Calculated properties

When ordered Mo$_{0.75}$W$_{0.25}$C in Cm is calculated with DFT-HSE06, the calculated band gap is 0.00 eV.

We ran HISS on SrCa$_{2}$Tl$_{2}$As$_{4}$ in C2/m (cell parameters taken from SrCa$_{2}$In$_{2}$As$_{4}$) and found that its calculated band gap is 0.61 eV.